{"compound": "clean Ru(0001)", "system": "reaction Ru(chd)(CO)3 → Ru(chd)(CO)2* + CO* (Ru(chd)(CO)3 = tricarbonyl(1,3-cyclohexadiene)ruthenium) at a full inhibitor layer of aniline (bound by aniline → C6H6N* + ½ H2; 1.9 per nm²), 1.57 nm² cell, gas at 10 Pa", "method": "transition-state theory on optB88-vdW//r2SCAN+rVV10", "remark": "not checked against measurements; from a constrained structure, not a true saddle; with estimated vibrations", "log10 of the net rate per site in s⁻¹ at 150 °C, for this reaction in the absence of competing ones": 4.2, "log10 of the net rate per site in s⁻¹ at 250 °C, for this reaction in the absence of competing ones": 4.2, "log10 of the net rate per site in s⁻¹ at 350 °C, for this reaction in the absence of competing ones": 4.1}
{"compound": "non-crystalline SiO2 with 4.1 surface OH groups per square nanometer", "system": "reaction [C5H9O2]* + Ru(EtCp)2 → EtCp* + [C5H9O2]Ru(EtCp) (Ru(EtCp)2 = bis(ethylcyclopentadienyl)ruthenium) at a full inhibitor layer of pivalic acid (bound by tBuCOOH + OH* → C5H9O2* + H2O; 2.8 per nm²), less one molecule per cell,, 1.45 nm² cell, gas at 10 Pa", "method": "transition-state theory on optB88-vdW//r2SCAN+rVV10", "remark": "not checked against measurements; from a constrained structure, not a true saddle; one patch of a glass that a learned potential made; the final products' energy is unknown; the slab has a lower form; with estimated vibrations", "log10 of the net rate per site in s⁻¹ at 150 °C, for this reaction in the absence of competing ones": -49.6, "log10 of the net rate per site in s⁻¹ at 250 °C, for this reaction in the absence of competing ones": -40.5, "log10 of the net rate per site in s⁻¹ at 350 °C, for this reaction in the absence of competing ones": -34.5}
{"compound": "clean W(110)", "system": "reaction Hf(NMe2)4 → C8H23HfN4* + H* (by C-H scission; Hf(NMe2)4 = tetrakis(dimethylamido)hafnium) at a full inhibitor layer of pyridine (bound by pyridine → C5H4N* + ½ H2; 4.7 per nm²), less one molecule per cell,, 1.48 nm² cell, gas at 10 Pa", "method": "transition-state theory on r2SCAN+rVV10", "remark": "not checked against measurements; assumes that the H is carried off; the inhibitors move aside, over an unknown barrier; with estimated vibrations", "log10 of the net rate per site in s⁻¹ at 150 °C, for this reaction in the absence of competing ones": -7.2, "log10 of the net rate per site in s⁻¹ at 250 °C, for this reaction in the absence of competing ones": -7.2, "log10 of the net rate per site in s⁻¹ at 350 °C, for this reaction in the absence of competing ones": -7.1}
{"compound": "amorphous HfO2 with 6.7 OH per nm²", "system": "reaction O-H* + Hf(MeCp)2Me(OMe) → O-Hf(MeCp)2Me* + MeOH (Hf(MeCp)2Me(OMe) = methoxo(methyl)bis(methylcyclopentadienyl)hafnium) at a full inhibitor layer of acetylacetone (enol) (bound by Hacac + OH* → C5H7O2* + H2O; 3.3 per nm²), 1.19 nm² cell, gas at 10 Pa", "method": "transition-state theory on optB88-vdW//r2SCAN+rVV10", "remark": "not checked against measurements; a higher saddle may lie on the way; a lower path may exist; a spectator ligand has slipped on or left its metal; a surface atom is drawn up, over an unknown barrier; an unconfirmed saddle; one patch of a glass that a learned potential made; with estimated vibrations", "log10 of the net rate per site in s⁻¹ at 150 °C, for this reaction in the absence of competing ones": -30.4, "log10 of the net rate per site in s⁻¹ at 250 °C, for this reaction in the absence of competing ones": -25.2, "log10 of the net rate per site in s⁻¹ at 350 °C, for this reaction in the absence of competing ones": -21.8}
{"compound": "amorphous Si3N4 with surface densities of 4.3 NH2 and 4.3 NH per nm²", "system": "reaction N-H* + HfCl4 → N-HfCl3* + HCl at a full inhibitor layer of 2,2,6,6-tetramethyl-3,5-heptanedione (enol) (bound by Hthd + NH2* → C11H19O2* + NH3; 1.7 per nm²), less one molecule per cell,, 1.16 nm² cell, gas at 10 Pa", "method": "transition-state theory on optB88-vdW//r2SCAN+rVV10", "remark": "not checked against measurements; its edge-sharing tetrahedra may be unusually reactive; one patch of a glass that a learned potential made; the reference layer relaxed to a lower form; the slab has a lower form; with estimated vibrations", "log10 of the net rate per site in s⁻¹ at 150 °C, for this reaction in the absence of competing ones": -1.0, "log10 of the net rate per site in s⁻¹ at 250 °C, for this reaction in the absence of competing ones": 1.7, "log10 of the net rate per site in s⁻¹ at 350 °C, for this reaction in the absence of competing ones": 3.4}
{"compound": "clean (100) surface of TiN", "system": "reaction [C2H5O]* + Ru(dmbd)(CO)3 → [C2H5O]Ru(dmbd)(CO)2* + CO (Ru(dmbd)(CO)3 = tricarbonyl(2,3-dimethylbutadiene)ruthenium) at a full inhibitor layer of ethanol (bound by EtOH → C2H5O* + ½ H2; 6.7 per nm²), 1.78 nm² cell, gas at 10 Pa", "method": "transition-state theory on r2SCAN+rVV10", "remark": "not checked against measurements; from a constrained structure, not a true saddle; the final products' energy is unknown; with estimated vibrations", "log10 of the net rate per site in s⁻¹ at 150 °C, for this reaction in the absence of competing ones": -61.8, "log10 of the net rate per site in s⁻¹ at 250 °C, for this reaction in the absence of competing ones": -50.7, "log10 of the net rate per site in s⁻¹ at 350 °C, for this reaction in the absence of competing ones": -43.1}
{"compound": "non-crystalline Al2O3 with 7.2 surface OH groups per square nanometer", "system": "reaction O-H* + HfCl4 → O-HfCl3* + HCl at a full inhibitor layer of acetic acid (bound by AcOH + OH* → C2H3O2* + H2O; 5.4 per nm²), less one molecule per cell,, 1.11 nm² cell, gas at 10 Pa", "method": "transition-state theory on ωB97M-V//r2SCAN+rVV10", "remark": "not checked against measurements; one patch of a glass that a learned potential made; the reference layer relaxed to a lower form; the slab has a lower form; with estimated vibrations", "log10 of the net rate per site in s⁻¹ at 150 °C, for this reaction in the absence of competing ones": -10.0, "log10 of the net rate per site in s⁻¹ at 250 °C, for this reaction in the absence of competing ones": -5.6, "log10 of the net rate per site in s⁻¹ at 350 °C, for this reaction in the absence of competing ones": -2.6}
{"compound": "non-crystalline Ta2O5 with 4.7 surface OH groups per square nanometer", "system": "reaction O-H* + HfI4 → O-HfI3* + HI, 1.27 nm² cell, gas at 10 Pa", "method": "transition-state theory on HSE06-D3(BJ)//r2SCAN+rVV10", "remark": "r2SCAN+rVV10 missed its lab check on sticking probabilities; includes a surface proton's move; one patch of a glass that a learned potential made; the slab has a lower form", "log10 of the net rate per site in s⁻¹ at 150 °C, for this reaction in the absence of competing ones": 2.6, "log10 of the net rate per site in s⁻¹ at 250 °C, for this reaction in the absence of competing ones": 3.8, "log10 of the net rate per site in s⁻¹ at 350 °C, for this reaction in the absence of competing ones": 3.9, "log10 of the net rate per site in s⁻¹ at 450 °C, for this reaction in the absence of competing ones": 3.9}